First-principles data

LaSiBr (space group P-3m1, trigonal) by DFT-LDA -> net moment 0.00 μB per atom
Mg6Ti2SiC (space group P3m1, trigonal), species: O2 by DFT (r2SCAN) -> energy given off on taking up O2 11.89 eV per molecule, mass that the first step takes up as O2 32.5 %
RbSnAs (space group P6_3mc, hexagonal) by r2SCAN+rVV10 -> theoretical Kane energy of the transition across the least direct gap 2.26 eV, theoretical height of the onset of absorption above the band gap 0.42 eV
rocksalt cesium hydride by hybrid DFT (HSE06) -> energy of formation -0.18 eV per atom [experimental value: formation enthalpy -49.9 kJ/mol (NaCl type, 298 K)]
SnSb2 (space group P-3m1, trigonal) by r2SCAN, from the optical spectrum -> plasma energy of the free electrons 9.85 eV
TaW3B4 (space group Pmm2, orthorhombic) by DFT (r2SCAN) -> volume 10.6 Å³ per atom
Zr3Al (space group Pm-3m, cubic) by DFT (r2SCAN) -> energy of formation -0.31 eV per atom
BaOsN2 (space group P4/mmm, tetragonal) by DFT (r2SCAN) -> volume 16.4 Å³ per atom
CsLaSnSe4 (space group P2_1, monoclinic) by r2SCAN+rVV10 -> net moment 0.00 μB per atom
AsTeI (space group Pnma) by r2SCAN+rVV10 -> density 5.73 g/cm³, energy above competing phases -30 meV/atom, cohesive energy 2.46 eV/atom
RuRhSb2 (space group P2_1/m, monoclinic), element: Sb by r2SCAN+rVV10, harmonic -> lowest optical phonon at Γ (negative if imaginary) by r2SCAN 85 cm⁻¹, highest phonon at Γ without the LO shift by r2SCAN 247 cm⁻¹, lowest phonon among the waves that double the cell (negative if imaginary) by r2SCAN 61 cm⁻¹, most imaginary phonon (negative, or 0 if there is none) by r2SCAN 0 cm⁻¹, top of the phonon spectrum by r2SCAN 256 cm⁻¹, mean phonon frequency by r2SCAN 159 cm⁻¹
Hg2SCN (space group Cm, monoclinic) by r2SCAN+D4 -> theoretical band gap 1.04 eV
TlYTe2 (space group R-3m, rhombohedral) by r2SCAN+rVV10 -> mean electron mass 0.61 electron masses
NaScS2 (space group R-3m, rhombohedral) by hybrid DFT (HSE06) -> energy of formation -1.95 eV per atom
MgPd4In3 (space group Im-3m, cubic), wavelength: 633, thickness: 10 by DFT (PBEsol) -> least plasma energy over polarisations 7.48 eV, ratio of the second-greatest to the greatest of the three principal plasma energies 1, width of the hyperbolic range of photon energy 0.00 eV, contrast of the reflectance between polarisations at 633 nm 0 points
YbRu2As2 (space group I4/mmm, tetragonal) by DFT (PBEsol) -> resistivity at 300 K 17.4 μΩ cm